DFT results

| crystal | system | theory | remark | binding energy (positive if bound) relative to 2 separate atoms of interstitial F 8.6 Å into the Si0.25Ge0.75 (Fermi level at the VBM of Si0.25Ge0.75) [eV] | binding energy (positive if bound) relative to 2 separate atoms of interstitial F 8.6 Å into the Si0.25Ge0.75 (Fermi level at mid-gap of Si0.25Ge0.75) [eV] | binding energy (positive if bound) relative to 2 separate atoms of interstitial F 8.6 Å into the Si0.25Ge0.75 (Fermi level at the CBM of Si0.25Ge0.75) [eV] |
|---|---|---|---|---|---|---|
| regular Si-Si bond with added 2 F near the interface of SiO2 on relaxed Si0.25Ge0.75(001) | 0.7 Å into the Si0.25Ge0.75 from interface 2 | DFT-HSE06 | one site in one model; not checked against measurements | 4.18 | 3.81 | 2.97 |